First-principles data

Calculations on the (001) surface of karrooite (MgTi2O5) (space group Cmcm) (5.0 Å film) with DFT-PBE (remark: doubtful: it includes the strain energy of another functional's geometry) yield a surface energy of 1.13 J/m2.
Calculations on the rhombohedral TiRh (112̄0) surface (space group R3̄m) (10.2 Å slab) with DFT-PBEsol yield a surface energy of 2.01 J/m2.
With DFT-PBE, we obtain for the hexagonal TaNbC₂ (112̄0) surface (space group P6̄m2) (7.4 Å slab) (remark: doubtful: it includes the strain energy of another functional's geometry) a surface energy of 2.28 J/m2.
With HSE06@PBE, we obtain for a sheet of Nb2SeS3Br4 (space group Cm) (1 layer) a calculated band gap of 2.29 eV.
Calculations on the orthorhombic LaMnSi₂ (0 0 1) surface (space group Cmcm) (8.0 Å slab) with DFT-PBEsol yield a net moment of 0.54 μB/atom.
With DFT-PBEsol, we obtain for the orthorhombic MgCdSe₂ (0 1 0) surface (space group Pmn2₁) (8.5 Å slab) a surface energy of 0.35 J/m2.
With DFT-PBE, we obtain for the (100) surface of CSi2 (space group Imm2) (4.8 Å film) a work function of 5.21 eV.
With PBE+rVV10L, we obtain for the orthorhombic IrCuAl₂ (1 1 0) surface (space group Cmme) (10.8 Å slab) a density of states within about 0.2 eV of the Fermi level of 0.317 states/eV per atom.
With LAK, we obtain for a neutral Mo vacancy (site 2 of 2) in MoN (space group P63/mmc) (32-atom cell, N-rich) (remark: doubtful: it includes the strain energy of another functional's geometry) a defect formation energy of -1.78 eV.
With PET-OMat-S (machine-learned potential), we obtain for Zn7CdS2Se2Te4 (space group Pm) a volume of 26.4 Å³/atom.
Calculations on the monoclinic W₂MoSi₄Ge₂ (0 0 1) surface (space group C2) (6.7 Å slab) with DFT-PBE yield a surface energy of 1.63 J/m2.
With DFT-r2SCAN, we obtain for the (11-20) surface of MoP (space group P-6m2) (4.8 Å film) a surface energy of 2.33 J/m2.
Calculations on the orthorhombic TaWMo (0 1 0) surface (space group Amm2) (4.5 Å slab) with DFT-PBEsol (remark: doubtful) yield a density of states within about 0.2 eV of the Fermi level of 1.236 states/eV per atom.
With DFT-PBEsol, we obtain for the (11-20) surface of HfMoN2 (space group P-6m2) (3.6 Å film) a surface energy of 1.64 J/m2.
With HSEsol, we obtain for the orthorhombic LiCuS₂ (1 0 0) surface (space group Pnnm) (11.7 Å slab) an electron affinity of 5.26 eV.
With DFT (LDA), we obtain for monoclinic Ru₂Rh (space group C2/c) an energy of formation of 0.00 eV/atom.
With DFT-PBEsol, we obtain for a neutral In-on-Ga antisite (site 4 of 4) in InGa2N3 (space group P3m1) (36-atom cell) a mean outward shift of the defect site's first shell of neighbours of 0.160 Å and a largest shift of a host atom of 0.171 Å.
Calculations on the (001) surface of δ′-Ti2N (space group I41/amd) (4.4 Å film) with rev-vdW-DF2 yield a density of states within about 0.2 eV of the Fermi level of 0.558 states/eV per atom.
Calculations on the (010) surface of LiCaN (space group Pnma) (7.3 Å film) with DFT-r2SCAN yield a surface energy of 1.08 J/m2.
Calculations on the As_P× defect in CuPt-ordered Ga₂PAs (space group R3m) (28-atom host supercell, chemical potentials taken from the elemental phases) with DFT-r2SCAN (remark: doubtful: it includes the strain energy of another functional's geometry) yield a defect formation energy of 0.12 eV.
Calculations on monoclinic Sc₆AlInN₈ (space group Pm) with PET-OMat-S+D3(BJ) (machine-learned potential) yield a volume of 11.1 Å³/atom.
Calculations on triclinic Pt₅Au₃Ag₂ (space group P1) with DFT-PBEsol yield a density of 18.68 g/cm³, a mean distance to the nearest neighbour of 2.775 Å, a lattice constant a of 4.912 Å, a lattice constant b of 5.603 Å, a lattice constant c of 6.326 Å and a mean distance from Au to its 12 nearest neighbours of 2.822 Å.
Calculations on the trigonal GaAlB₂N₄ (112̄0) surface (space group P3m1) (7.2 Å slab) with DFT-PBE yield an electron affinity of 2.90 eV.
Calculations on monoclinic ZrPtS₂Se₂ (space group Pm) with DFT (LDA) yield a calculated smallest direct gap of 0.591 eV.